With RPBE, we obtain for a single Mo adatom on Pt(111) covered by one pseudomorphic Ru layer (remark: the same calculation in r2SCAN+rVV10 missed its lab check on metal adatoms; the added element's arrangement is assumed) an energy of adsorption from the free atom (negative for stable adsorption) of -5.721 eV. Calculations on a single Cr adatom on Cu(111) with r²SCAN+rVV10 (remark: this method missed its lab check on metal adatoms) yield an energy of adsorption from the free atom (negative for stable adsorption) of -2.407 eV.